First-principles data

We ran r2SCAN on K3Rh(C2O4)2Cl2·4H2O (space group C2/m) and found that its r2SCAN gap without SOC is 2.46 eV.